According to r2SCAN, a C–C defect pair (CN–CSi) in beta-silicon nitride has a metastable charge-state transition level (-/2-) referenced to the VBM of 4.17 eV and a metastable charge-state transition level (2-/3-) referenced to the VBM of 3.96 eV.